Mg3CdTe4 [P-43m], Zn on Mg's site, an ordered alloy; r2SCAN+rVV10; Bader charge of the Zn atom (defect charge 0) 0.63 e
adsorbed Pt monomer at a type-B step (triangular microfacet) on Au(111); transition-state theory on RPBE with r2SCAN+rVV10's prefactor (remark: the same calculation in r2SCAN+rVV10 missed its lab check on barriers; the adatom is metastable, as it's lower once it enters or rearranges the surface); rate per path of hopping on the terrace (25 °C) 9.3e+09 s⁻¹; rate per path of hopping on the terrace (100 °C) 2.6e+10 s⁻¹
an O vacancy near the interface of Al2O3 on As-terminated GaAs(001), 5.9 Å into the amorphous Al2O3 from interface 1, the upper As-terminated (001) face of GaAs against Al2O3, at a site bonded to 3 Al, Fermi level at the VBM of GaAs, against O2 molecules; HISS (remark: one site in one model; includes a wider rearrangement of the stack; not converged with the cell's size; a lower structure may be missing; not checked against measurements); formation energy (charge +2) 7.83 eV
glassy InGaZnO$_{4}$, O atom (bonded to 1 In, 1 Ga and 1 Zn; to 2 Ga and 1 Zn without the defect; 2.79 Å from the defect) at interstitial H (charge +1; as a hydroxyl; nearest metals Ga at 2.3 Å, In at 2.5 Å, Zn at 2.5 Å, In at 2.8 Å and In at 3.4 Å); HSE06 on r2SCAN geometries (remark: such values missed their lab check; a learned potential made the glass; includes a lasting rearrangement of the glass; the sign means little, as η is near 1); quadrupole coupling C_Q of ¹⁷O 4.74 MHz
non-crystalline Al$_{2}$O$_{3}$ layer over a non-crystalline InGaZnO$_{4}$ underlayer, Al atom (bonded to 4 O at 1.76 to 1.83 Å; 2.7 Å from the defect's centre; 1.7 Å into the amorphous Al2O3 from the interface) at an O vacancy with added N (charge +4; spin moment 1 μB; 0.4 Å into the amorphous Al2O3 from the interface) in a stack; r2SCAN ΔSCF on HSE06 geometries (remark: atoms' shifts narrowly missed their lab check; one small model of the interface; the mean of any spin-split line; includes a wider rearrangement of the stack; an unsure alignment; atoms move off their sites; the passivant doesn't stay bonded at the defect; the frozen core made Al's shifts 12% off in test molecules); core-level Al 2p binding-energy shift (relative to the same atom without the defect) 1.91 eV
one added water molecule, intact or split into two hydroxyls, in amorphous In-Ga oxide (In:Ga = 3:1), at a site beside a void where it rests at charge 0 as two hydroxyls, with O bonded to Ga at 2.17 Å, In at 2.21 Å, In at 2.29 Å, and O bonded to In at 2.16 Å, In at 2.19 Å, In at 2.35 Å; DD-PBE0 (remark: a learned potential made the glass; not checked against measurements, and a related check on crystals missed; one site in one model); energy as two hydroxyls less that as the whole molecule -1.21 eV
bare Ni(111), reaction TiCl4 → TiCl3* + Cl* (dissociative adsorption), 0.83 nm² cell; r2SCAN+rVV10 (remark: not checked against measurements); adsorption energy before reaction (negative if bound) -2.69 eV; reaction energy (from the separated reactants to the product) -2.55 eV; reaction energy (from the separated reactants to the product, at the best site found) -2.75 eV
gas-phase insertion Pt(MeCp)(CH3)3 + SiF2 → Pt(SiF2CH3)(MeCp)(CH3)2; transition-state theory with Eckart tunneling on r2SCAN-D4//ωB97X-D3(BJ) (remark: the same calculation in ωB97M-V missed its lab check on rates; a far lower saddle may exist; may be far slower at low pressure); log10 of the rate constant in cm³ molecule⁻¹ s⁻¹ (100 °C, high-pressure limit) -26.2; log10 of the rate constant in cm³ molecule⁻¹ s⁻¹ (200 °C, high-pressure limit) -23.9; log10 of the rate constant in cm³ molecule⁻¹ s⁻¹ (300 °C, high-pressure limit) -22.3; log10 of the rate constant in cm³ molecule⁻¹ s⁻¹ (400 °C, high-pressure limit) -21.2
non-crystalline HfO$_{2}$ layer over a non-crystalline InGaZnO$_{4}$ underlayer, O atom (bonded to 1 H at 0.96 Å, 1 In at 2.23 Å and 2 Hf at 2.42 to 2.43 Å; bonded to the added H; 0.6 Å into the amorphous InGaZnO4 from the interface) at interstitial H (charge +1; 1.0 Å into the amorphous InGaZnO4 from the interface) in a stack; PBEsol ΔSCF on HSE06 geometries (remark: atoms' shifts narrowly missed their lab check; one small model of the interface); core-level O 1s binding-energy shift (relative to the mean line inside the amorphous InGaZnO4 without the defect) 0.84 eV; initial-state part of the O 1s shift (relative to the mean line inside the amorphous InGaZnO4 without the defect) 0.23 eV; final-state (screening) part of the O 1s shift (relative to the mean line inside the amorphous InGaZnO4 without the defect) 0.61 eV
Ni-Al compound Ni$_{2}$Al$_{3}$ [P$\bar{3}$m1], chlorine trapped by the aluminum vacancy, lowest among the symmetry-inequivalent Al sites, Cl coordinated by 3 Al + 1 Ni, host Ni relaxed off ideal positions; r²SCAN (remark: not checked against measurements; the lowest interstitial has a host atom off its site, which may take a high barrier to reach; in the undisturbed crystal it would dissolve less, bind to vacancies much more strongly and perhaps move faster; includes the vacancy's move to another kind of site); binding energy of interstitial Cl to the vacancy (positive if they attract, without zero-point energy) 2.54 eV; binding energy of interstitial Cl to the vacancy (positive if they attract, with zero-point energy) 2.54 eV
an O vacancy with added 2 F near the interface of amorphous La2O3 on amorphous SiO2, 0.5 Å into the amorphous La2O3 from interface 1; HISS (remark: one site in one model; not checked against measurements); binding energy (positive if bound) relative to 2 free F atoms (charge 0 before and after) 12.00 eV; binding energy (positive if bound) relative to 2 free F atoms (Fermi level at mid-gap of amorphous La2O3) 12.00 eV; binding energy (positive if bound) relative to 2 free F atoms (Fermi level at the CBM of amorphous La2O3) 14.33 eV
Si$_{3}$N$_{4}$(0001) (β phase, NH$_{2}$: 6.0 nm⁻², NH: 6.0 nm⁻²), C atom (in C4H13N2Si; bonded to N and 3 C) of the adsorbed product of the step N-SiH2(NHtBu)* + NH2 → N-SiH(NH2)(NHtBu)* + H (earlier: SiH2(NHtBu)2 binds at N-H and loses NHtBu as tBuNH2), coverage 0.67 × 10¹⁴ cm⁻²; HSE06 ΔSCF on r2SCAN+rVV10 geometries (remark: not checked against measurements; the product may have lower forms); core-level C 1s binding-energy shift (relative to C bonded to N and 3 C in gaseous SiH2(NHtBu)2) -1.11 eV
gas-phase ion-pair formation e⁻ + Zr(NHtBu)(OMe)3 → Zr(NHtBu)(OMe)2⁺ (rearranged) + OCH3⁻ + e⁻; r2SCAN-D4//ωB97X-D3(BJ) (remark: not checked against measurements); thermochemical threshold energy at 0 K 8.76 eV
Si(100)-(2×1) with the dangling bond of each dimer atom saturated by H, gain peak (mostly the C-H stretch of CH bonded to two C) in the infrared difference spectrum (after less before, reacting groups only, field normal to the surface, 20 cm-1 line width) of the step Si-H* + Ir(acac)3 → Si-Ir(acac)2* + Hacac, cell covering 1.2 square nanometres; r2SCAN+rVV10 (remark: not checked against measurements; the product may have lower forms); infrared intensity gained (per cell, as that of one line of the same height) 3.2 km/mol
monoclinic ZrO$_{2}$, Nb$_\text{Zr}$–Ca$_\text{Zr}$ pair, ground-state configuration in each charge state; HSE06 (remark: not checked against measurements); relaxation volume (charge -1, Fermi level at the valence band top) 3.2 Å³; relaxation volume (charge -1, Fermi level at the conduction band bottom) 3.8 Å³; slope of the formation energy with tensile biaxial strain in the (001) plane (charge -1, Fermi level at the valence band top) -95 meV/%; slope of the formation energy with tensile strain under uniaxial stress along [100] (charge -1, Fermi level at the valence band top) -53 meV/%
SiH$_{2}$CH$_{3}$–H bond-breaking step SiH$_{3}$CH$_{3}$* → SiH$_{2}$CH$_{3}$* + H* on Si-terminated CoSi$_{2}$(111) with 3.4 acac nm⁻² preadsorbed, 1.49 nm² cell, acac: acetylacetonate; harmonic transition-state theory on optB88-vdW//rev-vdW-DF2 (remark: the same calculation in rev-vdW-DF2 missed its lab check on clean surfaces' barriers; the surface itself rearranges; the layer has a lower arrangement that the search missed; the reactant is unbound in this method, so this means little); log10 of the forward rate constant in s⁻¹ (200 °C) 3.6; log10 of the forward rate constant in s⁻¹ (300 °C) 4.8; log10 of the forward rate constant in s⁻¹ (400 °C) 5.7
gaseous InMe2(SiMe3), name: dimethyl(trimethylsilyl)indium; G0W0@ωB97X-D3(BJ)//ωB97X-D3(BJ); binding energy of occupied level 1 (counted from the highest, with levels of like energy grouped) 8.3 eV
zinc-blende InP [F$\bar{4}$3m], Na$_\text{i}$, +1 charge state, 1 × 10²⁰ defects per cm³, at 300 K within the relaxation time approximation, excluding scattering by free carriers; PBEsol (partly with r2SCAN force constants) + T-matrix and Boltzmann transport (remark: the same calculation in r2SCAN missed its lab check on dopants that give free carriers; the defect's scattering is probably a little low); phonon frequency (below which 50% of the heat is carried) 1.2 THz; phonon mean free path (below which 50% of the heat is carried) 620 nm
diffusion of the interstitial H along the Σ7 (21-30) twin boundary in WC-type TaN; RPBE (remark: not checked against measurements); segregation energy from the same defect in bulk TaN (negative if bound) -1.29 eV
interstitial C near the interface of amorphous HfO2 on amorphous In3GaZn2O8, 0.9 Å into the amorphous In3GaZn2O8 from interface 2, bonded to 3 O at charge +4, bonded to 1 In + 2 O at charge +2; HSE06 (remark: one site in one model; one charge is only metastable; the glass itself may hold the carrier; includes a wider rearrangement of the stack; not converged with the cell's size; its depth differs with its charge; this method missed its lab check); transition level above valence band of amorphous In3GaZn2O8 (+4/+2) 3.14 eV; transition level below conduction band of amorphous In3GaZn2O8 (+4/+2) -0.87 eV; transition level above valence band of amorphous HfO2 (+4/+2) 3.13 eV; transition level below conduction band of amorphous HfO2 (+4/+2) 2.42 eV
a Si dangling bond (backed by three C) with added O near the interface of SiO2 on the polar faces of 4H-SiC (model 3), 0.7 Å into the 4H-SiC from interface 1, the Si face, (0001), of 4H-SiC against SiO2; HSE06 (remark: one site in one model; this method missed its lab check); isotropic O-17 hyperfine coupling of the atom with the most spin (charge state 0) -34.7 MHz
single Ar atom inserted into amorphous Ti$_{37}$Al$_{27}$C$_{36}$, not ZPE-corrected, mean across cells; PBEsol on rescaled r2SCAN geometries (remark: not checked against measurements; a site's energy may be too low, if the glass itself settled; a saddle's energy may be too low, if the glass itself settled; a most stable site has a host atom moved to another place, and a lower one may have been missed; an unconverged hop may be higher; leaves out a cell with no converged saddle; for H in metallic glasses such barriers are mostly above the measured ones; a learned potential made the glass); activation energy of diffusion 2.91 eV
Si$_{2}$CN$_{4}$ [Aea2], Sn$_\text{C}$; HSE06; zero phonon line (electron capture at charge 0) 3.03 eV; relaxation energy (electron capture at charge 0) 1.52 eV; mean phonon energy (electron capture at charge 0) 61 meV; lower bound on the Huang Rhys factor (electron capture at charge 0) 25.0; classical barrier to nonradiative capture (electron capture at charge 0) 0.37 eV; emission peak if radiative (electron capture at charge 0) 1.51 eV
adsorbate-free Mo (110) facet, C atom (in C4H12N2Ti; bonded to 3 H and N; C-N 1.44 Å) of the adsorbed product of the step Ti(NMe2)3* → Ti(NMe2)2* + NMe2* (earlier: Ti(NMe2)4 dissociates at its bond to NMe2), coverage 0.89 × 10¹⁴ cm⁻²; r2SCAN ΔSCF on r2SCAN+rVV10 geometries (remark: not checked against measurements; the product may have lower forms; the hole is probably overscreened in this small cell); core-level C 1s binding-energy shift (relative to C bonded to 3 H and N in gaseous Ti(NMe2)4, a mean over 8 such atoms, after adding the adsorbate-free surface's work function) -0.54 eV; final-state (screening) part of the C 1s shift (relative to C bonded to 3 H and N in gaseous Ti(NMe2)4, a mean over 8 such atoms, after adding the adsorbate-free surface's work function) -1.94 eV